Calculated properties

1. film of Pd₃Te₂(010) (Cmcm) on boron phosphide (110) (F-43m): r²SCAN+rVV10 minimum atom–atom distance between film and substrate 2.17 Å, interfacial dipole -0.836 eV
2. film of CoPt(001) (P4/mmm) on strontium tungstate (001) (I4₁/a): r²SCAN+rVV10 minimum atom–atom distance between film and substrate 1.94 Å, interfacial dipole 0.433 eV
3. film of tantalum disulfide (0001) (P6₃/mmc) on lead titanate (100) (P4mm): r²SCAN+rVV10 minimum atom–atom distance between film and substrate 2.78 Å, interfacial dipole 0.249 eV
4. film of ZrPtGe(001) (Pnma) on sodium yttrium sulfide (0001) (R-3m): r²SCAN+rVV10 minimum atom–atom distance between film and substrate 2.54 Å, interfacial dipole 3.23 eV
5. Fm-3m La(100) on R-3c Al2O3(11-23): r²SCAN+rVV10 minimum atom–atom distance between film and substrate 2.40 Å, interfacial dipole 0.140 eV
6. film of zirconium monosilicide (111) (Cmcm) on yttrium fluoride (010) (Pnma): r²SCAN+rVV10 minimum atom–atom distance between film and substrate 2.20 Å, interfacial dipole 0.546 eV
7. film of silver(100) (Fm-3m) on SrAs(10-10) (P-62m): r²SCAN+rVV10 minimum atom–atom distance between film and substrate 2.70 Å, interfacial dipole 1.60 eV
8. film of carbon(0001) (P6₃/mmc) on barium disilicate (100) (Pnma): r²SCAN+rVV10 minimum atom–atom distance between film and substrate 3.25 Å, interfacial dipole 0.0375 eV